[HSE06 on r2SCAN geometries] amorphous In-Ga-Zn-O (In:Ga:Zn = 5:1:6), O atom (bonded to 1 In and 3 Zn; 3.98 Å from the defect) at an O vacancy holding one H (charge -1; as H on metal; the missing O was bonded to 4 Zn; nearest metals Zn at 1.8 Å, Zn at 1.9 Å, Zn at 2.1 Å, Zn at 2.1 Å and Ga at 3.5 Å) (remark: such values missed their lab check; a learned potential made the glass; it may ionize in a larger cell; metals trap two of the electrons, and in HSE06 such forms are almost never as stable as charge +1; the sign means little, as η is near 1): ¹⁷O C_Q = 2.52 MHz
[r²SCAN] amorphous In-Ga-Zn-O (In:Ga:Zn = 1:4:1), O atom (bonded to 1 Ga and 2 Zn; to 2 Ga and 2 Zn without the defect; 3.06 Å from the defect) at an O vacancy (charge +2; the missing O was bonded to 1 In, 2 Ga and 1 Zn; nearest metals In at 2.4 Å, Ga at 2.5 Å, Zn at 2.7 Å, Ga at 2.8 Å and Zn at 3.2 Å) (remark: such values missed their lab check; a learned potential made the glass; includes a lasting rearrangement of the glass): ¹⁷O C_Q = 3.58 MHz, electric field gradient asymmetry parameter = 0.48
[r²SCAN] InGaZnO4 (amorphous, low density, 4.75 g/cm³), O atom (bonded to 1 In, 1 Ga and 1 Zn; 3.31 Å from the defect) at an O vacancy with one H 4.3 Å away (charge +1; as H on metal; the missing O was bonded to 2 In and 1 Ga; the metals nearest to the vacant site are Ga at 1.9 Å, In at 2.4 Å, In at 2.9 Å, Zn at 3.3 Å and Zn at 4.0 Å) (remark: such values missed their lab check; a learned potential made the glass): ¹⁷O C_Q = 5.75 MHz, electric field gradient asymmetry parameter = 0.82
[LAK on r2SCAN geometries] a-In-Zn-O (cation ratio In:Zn = 5:1), O atom (bonded to 4 In; to 3 In without the defect; 3.18 Å from the defect) at an O vacancy (charge +2; the missing O was bonded to 3 In; nearest metals In at 1.9 Å, In at 2.1 Å, In at 3.0 Å, In at 3.6 Å and In at 3.7 Å) (remark: such values missed their lab check; a learned potential made the glass; includes a lasting rearrangement of the glass): ¹⁷O C_Q = 2.39 MHz
[r²SCAN] Ga2O3 in the amorphous state, O atom (bonded to 3 Ga at 1.82 to 1.95 Å) (the lower in coupling of 2 such), sample 8, generated by quenching, no defect introduced (remark: such values missed their lab check; a learned potential made the glass): ¹⁷O C_Q = 4.74 MHz, electric field gradient asymmetry parameter = 0.23
[HSE06 on r2SCAN geometries] amorphous In-Ga-Zn-O (In:Ga:Zn = 1:3:2), O atom (neighbours Ga at 1.94 Å (which has 4 O), Zn at 1.98 Å (4 O), Ga at 1.99 Å (6 O); 2.19 Å from the defect) at an O vacancy (charge 0; the missing O was bonded to 3 Ga; nearest metals Ga at 1.6 Å, Ga at 2.5 Å, Zn at 2.6 Å, Ga at 2.6 Å and Ga at 3.3 Å) (remark: such values missed their lab check; a learned potential made the glass): ¹⁷O C_Q = -3.91 MHz, electric field gradient asymmetry parameter = 0.39
[HSE06 on r2SCAN geometries] amorphous In-Ga-Zn-O (In:Ga:Zn = 2:1:2), O atom (bonded to 3 In and 1 Zn at 2.10 to 2.22 Å), sample 5, generated by quenching, no defect introduced (remark: such values missed their lab check; a learned potential made the glass): ¹⁷O C_Q = -2.81 MHz
[LAK on r2SCAN geometries] a-In-Zn-O (cation ratio In:Zn = 1:2), O atom (bonded to 1 In and 3 Zn; 2.49 Å from the defect) at interstitial H (charge -1; as a hydroxyl; nearest metals Zn at 2.4 Å, Zn at 2.4 Å, Zn at 2.4 Å, Zn at 2.4 Å and In at 2.5 Å) (remark: such values missed their lab check; a learned potential made the glass; it may ionize in a larger cell; metals trap two of the electrons, and in HSE06 such forms are almost never as stable as charge +1): ¹⁷O C_Q = -1.87 MHz
[r²SCAN] amorphous In-Ga-Zn-O (In:Ga:Zn = 3:1:1), O atom (bonded to 3 In and 1 Zn; 2.87 Å from the defect) at interstitial H (charge +1; as a hydroxyl; nearest metals Zn at 2.3 Å, In at 2.6 Å, In at 2.6 Å, In at 2.6 Å and In at 3.0 Å) (remark: such values missed their lab check; a learned potential made the glass; the structure isn't a minimum in HSE06; includes a lasting rearrangement of the glass): ¹⁷O C_Q = 1.30 MHz, electric field gradient asymmetry parameter = 0.39
[r²SCAN] amorphous In-Ga-Zn-O (In:Ga:Zn = 3:2:1), O atom (bonded to 2 In and 1 Ga; to 2 In and 2 Ga without the defect; 2.90 Å from the defect) at an O vacancy holding one H (charge +1; as H on metal; the missing O was bonded to 1 In, 2 Ga and 1 Zn; nearest metals Ga at 1.9 Å, In at 2.4 Å, Zn at 2.5 Å, Ga at 2.6 Å and Ga at 3.5 Å) (remark: such values missed their lab check; a learned potential made the glass): ¹⁷O C_Q = 1.88 MHz, electric field gradient asymmetry parameter = 0.41
[r²SCAN] amorphous In-Ga-Zn-O (In:Ga:Zn = 1:1:2), O atom (bonded to 2 In and 2 Zn; 2.62 Å from the defect) at interstitial H (charge -1; as a hydroxyl; nearest metals Zn at 2.2 Å, In at 2.4 Å, Zn at 2.4 Å, Zn at 2.7 Å and Zn at 3.0 Å) (remark: such values missed their lab check; a learned potential made the glass; it may ionize in a larger cell; metals trap two of the electrons, and in HSE06 such forms are almost never as stable as charge +1): ¹⁷O C_Q = -2.00 MHz, electric field gradient asymmetry parameter = 0.74
[LAK on r2SCAN geometries] amorphous In-Ga-Zn-O (In:Ga:Zn = 2:1:3), O atom (bonded to 2 In and 2 Zn; to 2 In and 1 Zn without the defect; 2.78 Å from the defect) at interstitial H (charge -1; as a hydroxyl; nearest metals Zn at 2.2 Å, In at 2.4 Å, In at 2.6 Å, Zn at 2.7 Å and Zn at 2.8 Å) (remark: such values missed their lab check; a learned potential made the glass; it may ionize in a larger cell; metals trap two of the electrons, and in HSE06 such forms are almost never as stable as charge +1): ¹⁷O C_Q = 2.92 MHz
[r²SCAN] amorphous In-Ga-Zn oxide (In:Ga:Zn = 10:1:1), O atom (bonded to 3 In and 1 Ga; 3.09 Å from the defect) at an O vacancy (charge 0; the missing O was bonded to 2 In and 1 Ga; nearest metals Ga at 1.5 Å, In at 1.6 Å, In at 2.3 Å, In at 3.2 Å and In at 3.5 Å) (remark: such values missed their lab check; a learned potential made the glass): ¹⁷O C_Q = -3.53 MHz, electric field gradient asymmetry parameter = 0.39
[LAK on r2SCAN geometries] a-Ga-Zn-O (cation ratio Ga:Zn = 1:1), O atom (bonded to 2 Ga and 1 Zn; 3.25 Å from the defect) at interstitial H (charge +1; as a hydroxyl; nearest metals Ga at 2.3 Å, Ga at 2.3 Å, Zn at 2.4 Å, Ga at 2.7 Å and Zn at 3.0 Å) (remark: such values missed their lab check; a learned potential made the glass; includes a lasting rearrangement of the glass): ¹⁷O C_Q = 6.21 MHz
[r²SCAN] amorphous In-Zn oxide (In:Zn = 1:5), O atom (bonded to 2 In and 2 Zn; 3.93 Å from the defect) at an O vacancy with one H 2.7 Å away (charge -1; as H on metal; the missing O was bonded to 4 Zn; the metals nearest to the vacant site are Zn at 1.6 Å, Zn at 1.7 Å, Zn at 1.7 Å, Zn at 2.8 Å and Zn at 3.1 Å) (remark: such values missed their lab check; a learned potential made the glass; metals trap two of the electrons, and in HSE06 such forms are almost never as stable as charge +1): ¹⁷O C_Q = 1.38 MHz, electric field gradient asymmetry parameter = 0.86
[r²SCAN] a-Ga-Zn-O (cation ratio Ga:Zn = 1:2), O atom (bonded to 1 Ga and 3 Zn; to 1 Ga and 2 Zn without the defect; 2.70 Å from the defect) at interstitial H (charge -1; as a hydroxyl; nearest metals Zn at 2.2 Å, Zn at 2.4 Å, Zn at 2.4 Å, Zn at 2.5 Å and Zn at 2.6 Å) (remark: such values missed their lab check; a learned potential made the glass; metals trap two of the electrons, and in HSE06 such forms are almost never as stable as charge +1; includes a lasting rearrangement of the glass): ¹⁷O C_Q = -3.12 MHz, electric field gradient asymmetry parameter = 0.64
[HSE06 on r2SCAN geometries] amorphous In-Zn oxide (In:Zn = 1:3), O atom (bonded to 2 In and 2 Zn; 3.72 Å from the defect) at interstitial H (charge -1; as H on metal; nearest metals Zn at 1.6 Å, Zn at 1.7 Å, Zn at 2.0 Å, Zn at 2.6 Å and Zn at 3.4 Å) (remark: such values missed their lab check; a learned potential made the glass; usually not the lowest form at this charge; the sign means little, as η is near 1): ¹⁷O C_Q = -2.74 MHz
[HSE06 on r2SCAN geometries] amorphous In-Ga-Zn-O (In:Ga:Zn = 1:2:1), O atom (bonded to 3 In and 1 Ga; 2.67 Å from the defect) at interstitial H (charge -1; as H on metal; nearest metals Ga at 1.6 Å, Ga at 2.7 Å, Zn at 2.7 Å, Zn at 3.0 Å and Zn at 3.3 Å) (remark: such values missed their lab check; a learned potential made the glass; usually not the lowest form at this charge): ¹⁷O C_Q = 2.96 MHz
[HSE06 on r2SCAN geometries] a-In-Ga-O (cation ratio In:Ga = 1:2), O atom (bonded to 1 In and 2 Ga at 1.86 to 2.13 Å), sample 3, generated by quenching, no defect introduced (remark: such values missed their lab check; a learned potential made the glass): ¹⁷O C_Q = 2.21 MHz
[HSE06 on r2SCAN geometries] a-In-Ga-O (cation ratio In:Ga = 2:1), O atom (bonded to 2 In and 2 Ga at 1.85 to 2.23 Å), sample 8, generated by quenching, no defect introduced (remark: such values missed their lab check; a learned potential made the glass): ¹⁷O C_Q = 3.03 MHz
[HSE06 on r2SCAN geometries] a-Ga-Zn-O (cation ratio Ga:Zn = 1:5), O atom (bonded to 1 Ga and 3 Zn; 3.36 Å from the defect) at an O vacancy holding one H (charge +1; as H on metal; the missing O was bonded to 1 Ga and 2 Zn; nearest metals Zn at 1.7 Å, Zn at 1.9 Å, Ga at 2.4 Å, Zn at 2.8 Å and Zn at 2.8 Å) (remark: such values missed their lab check; a learned potential made the glass): ¹⁷O C_Q = 1.96 MHz
[r²SCAN] amorphous In-Ga-Zn-O (In:Ga:Zn = 5:1:3), O atom (bonded to 4 In at 2.10 to 2.55 Å), sample 5, generated by quenching, no defect introduced (remark: such values missed their lab check; a learned potential made the glass): ¹⁷O C_Q = 3.94 MHz, electric field gradient asymmetry parameter = 0.89
[LAK on r2SCAN geometries] a-Ga-Zn-O (cation ratio Ga:Zn = 2:1), O atom (bonded to 3 Ga; 2.94 Å from the defect) at an O vacancy holding one H (charge +1; as H on metal; the missing O was bonded to 3 Ga; nearest metals Ga at 1.6 Å, Ga at 2.2 Å, Ga at 2.7 Å, Zn at 3.2 Å and Ga at 3.5 Å) (remark: such values missed their lab check; a learned potential made the glass): ¹⁷O C_Q = 5.13 MHz
[r²SCAN] a-In-Ga-O (cation ratio In:Ga = 1:5), O atom (bonded to 3 Ga; 2.68 Å from the defect) at an O vacancy holding one H (charge +1; as H on metal; the missing O was bonded to 1 In and 2 Ga; nearest metals Ga at 1.6 Å, In at 2.3 Å, Ga at 2.7 Å, Ga at 2.9 Å and Ga at 3.2 Å) (remark: such values missed their lab check; a learned potential made the glass; includes a lasting rearrangement of the glass): ¹⁷O C_Q = 4.08 MHz, electric field gradient asymmetry parameter = 0.21